Ga5P4Sb (space group Imm2) by r2SCAN => mean atomic volume 21.7 Å^3/atom
Sn2SiGe3 (space group P3m1) by optPBE-vdW => mean atomic volume 27.5 Å^3/atom